Computed values

* Hf4NbC4 [I4/m]: optPBE-vdW DOS within ~0.4 eV of EF 0.396 states/eV per atom